{"formula": "CaGa2S4", "sg": "Cccm", "case": "neutral S vacancy", "xc": "r2SCAN meta-GGA", "change of the net moment by a vacancy [μB]": 0.00}
{"formula": "tetragonal BaRhSn", "sg": "P4/nmm, No. 129", "case": "point defect V_Sn^{0}", "xc": "r2SCAN meta-GGA", "change of the net moment by a vacancy [μB]": -2.17}
{"formula": "Mg5Au2", "sg": "P63/mmc", "case": "neutral Mg vacancy", "xc": "r2SCAN meta-GGA", "change of the net moment by a vacancy [μB]": 0.00}
{"formula": "trigonal MgZnSeS", "sg": "P3m1, No. 156", "case": "point defect V_Zn^{0}", "xc": "r2SCAN meta-GGA", "change of the net moment by a vacancy [μB]": 1.94}
{"formula": "Ru2FeSi", "sg": "Fm-3m", "case": "neutral Fe vacancy", "xc": "r2SCAN+rVV10", "change of the net moment by a vacancy [μB]": -7.56}
{"formula": "Bi14Mo5O36", "sg": "C2", "case": "neutral O vacancy", "xc": "r2SCAN meta-GGA", "change of the net moment by a vacancy [μB]": 0.00}
{"formula": "Sm3SbO3", "sg": "C2/m", "case": "neutral O vacancy", "xc": "r2SCAN meta-GGA", "remark": "4f moments left out", "change of the net moment by a vacancy [μB]": 0.00}
{"formula": "tetragonal TiTaN2", "sg": "P4/mmm, No. 123", "case": "point defect V_N^{0}", "xc": "r2SCAN meta-GGA", "change of the net moment by a vacancy [μB]": 0.00}
{"formula": "half-Heusler hafnium nickel tin", "case": "point defect V_Ni^{0}", "xc": "r2SCAN meta-GGA", "change of the net moment by a vacancy [μB]": 0.00}
{"formula": "Sc2RhSn6", "sg": "Cmmm", "case": "neutral Sn vacancy", "xc": "r2SCAN meta-GGA", "change of the net moment by a vacancy [μB]": 0.00}
{"formula": "tetragonal LiSc3Ru2", "sg": "P4/mmm, No. 123", "case": "point defect V_Sc^{0}", "xc": "r2SCAN meta-GGA", "change of the net moment by a vacancy [μB]": 0.00}
{"formula": "Rb2RuONI5", "sg": "Pnma", "case": "neutral Ru vacancy", "xc": "r2SCAN+rVV10", "change of the net moment by a vacancy [μB]": 0.00}
{"formula": "Ni15ZnGe4", "sg": "P4/mmm", "case": "neutral Zn vacancy", "xc": "r2SCAN meta-GGA", "change of the net moment by a vacancy [μB]": 1.42}
{"formula": "monoclinic Hg3In2Te6", "sg": "C2, No. 5", "case": "point defect V_Te^{0}", "xc": "r2SCAN+rVV10", "change of the net moment by a vacancy [μB]": 0.00}
{"formula": "tetragonal Ag3SnSe4", "sg": "I-42m, No. 121", "case": "point defect V_Ag^{0}", "xc": "r2SCAN+rVV10", "change of the net moment by a vacancy [μB]": 0.00}
{"formula": "monoclinic Ag2ZrTe3", "sg": "C2/m, No. 12", "case": "point defect V_Ag^{0}", "xc": "r2SCAN+rVV10", "change of the net moment by a vacancy [μB]": 0.00}